Simulation summary

| Formula | Case | Method | Remark | Reaction energy per molecule relative to the uncoated surface and gas-phase molecules (negative = favorable) [eV] |
|---|---|---|---|---|
| Cu(111) (clean surface) | ordered monolayer of the carboxylic acid C13H10O2 (R-COOH → RCOO* + ½ H2, R = biphenyl-4-yl), 3.64 molecules per nm², 1 per cell | optB88-vdW on rev-vdW-DF2 geometries | not checked against measurements | -1.54 |